First-principles data

We ran r²SCAN on In4GaSb3As2 (Cm) and found that its energy of mixing from In4GaAs5 and In4GaSb5 in the Imm2 structure is 24.84 meV/atom.
When In4GaSb2As3 (Cm) is calculated with GGA-PBEsol, the energy of mixing from In4GaAs5 and In4GaSb5 in the Imm2 structure is 20.12 meV/atom.
When In4GaSb4As (Imm2) is calculated with SCAN (remark: doubtful: it includes the strain energy of another functional's geometry), the energy of mixing from In4GaAs5 and In4GaSb5 in the Imm2 structure is 21.96 meV/atom.